With r²SCAN, we obtain for a N vacancy in alpha-GaN (net spin 0 μB at charge +1 and 1 μB at charge 0) (remark: one charge would lose its carrier to a band; this method missed its lab check) a (+/0) charge transition level above the VBM of 2.43 eV and a (+/0) charge transition level below the CBM of -0.07 eV.
Calculations on the recoil ejection of Cl from the surface of initially bare monoclinic HfO2(-111), then modified (O replaced by 2 Cl: 0.8 per nm²) (kick along the outward normal to the Cl atom, which has 2 Cl-Hf bonds to the surface and lies 0.20 Å below the highest atom, 1.31 nm² cell at 0 K, one trajectory after a recoil of 6.731 eV) with r2SCAN molecular dynamics (remark: the fragment may still share charge with the slab where its flight was stopped) yield an atomic-sphere magnetic moment of the Cl at t = 80.31 fs of 0.00 Bohr magnetons.
With r2SCAN-D4//ωB97X-D3(BJ), we obtain for the reaction MoO2Br(g) → MoOBr(g) + O(g) (remark: not checked against measurements) a bond dissociation energy at 0 K of 6.47 eV.
Calculations on a Cl atom (in Cl4Ta; bonded to Ta, and to Ir of the surface; Cl-Ta 2.56 Å, Cl-surface Ir 2.40 Å; one of 2 alike) of reacted TaCl5 (split into Cl4Ta (on Ir and O) and Cl (on Ir)) on Ir(111), with a quarter layer of O in fcc hollows (2×2) (coverage 0.98 per nm²) with r2SCAN ΔSCF on r2SCAN+rVV10 geometries (remark: its lab check passed, but had no case like this; other products may be lower) yield a Cl 2p3/2 binding energy (referenced to the Fermi level, calibrated to one measured line) of 198.01 eV.